DFT (PBEsol) gives orthorhombic TiNbMo14 in Cmmm (+1.5% [001] uniaxial strain) a volume per atom of 15.5 A^3/atom.
DFT-LDA gives orthorhombic LaIrGaSi in Cmcm a density of states within about 0.2 eV of the Fermi energy of 0.662 states/eV per atom.